Simulation summary

1. AlB7P6As2 in No. 156, neutral phosphorus monovacancy (VP) (site 3 of 6), 48-atom cell: DFT-PBEsol density of states within about 0.4 eV of the Fermi level 0.225 states/eV per atom